DFT (PBEsol) predicts that Ag1 Au1 Co2 Cu2 Sn2 (Pmmm) (superlattice period 1 + 1) has an elastic Debye temperature of 291.0 K. SevenNet-0 (machine-learned potential) predicts that Bi2 O8 Ta1 V1 (I$\bar{4}$m2) (superlattice period 1 + 1) has an elastic Debye temperature of 287.9 K. PET-MAD-S 1.6 (machine-learned potential) gives In2Se2TeS (Cm) (1 + 1 superlattice) an elastic Debye temperature of 169.7 K. DFT (PBEsol) predicts that Mg2RuAg (P4/mmm) has an elastic Debye temperature of 374.7 K. MACE-MPA-0 (machine-learned potential) gives Cr3 Fe3 N2 (P321) (superlattice period 1 + 1) an elastic Debye temperature of 584.0 K. SevenNet-0 (machine-learned potential) gives CrMnP2 (Pmn21) an elastic Debye temperature of 452.7 K. MACE-MPA-0 (machine-learned potential) predicts that MoPt2Pd2 (C2/m) has an elastic Debye temperature of 342.0 K. SevenNet-0 (machine-learned potential) gives Pd5 Ru1 (Cmmm) an elastic Debye temperature of 264.2 K. DFT (PBEsol) predicts that B1 C1 W1 (P2/c) (superlattice period 2 + 2) has an elastic Debye temperature of 662.1 K. DFT (PBEsol) predicts that Al2 C1 Lu6 O1 (P4/mmm) (superlattice period 1 + 1) has an elastic Debye temperature of 334.3 K. PET-MAD-S 1.6 (machine-learned potential) gives Sc2 Se1 Zn1 (Cmcm) an elastic Debye temperature of 341.7 K. PET-OMat-S (machine-learned potential) predicts that In1 N1 Y1 (P3m1) (superlattice period 2 + 2) has an elastic Debye temperature of 329.6 K.